Calculated properties

Within SCAN+rVV10, In3GaN3Sb [P3m1] is found to have a density of states N(E) averaged over approximately EF ± 0.2 eV of 0.189 states/eV per atom.
nickel(III) sulfide [R3̄m] (at a pressure of 4.5 GPa) was studied in r²SCAN+rVV10, where its density of states N(E) averaged over approximately EF ± 0.2 eV equals 0.329 states/eV per atom.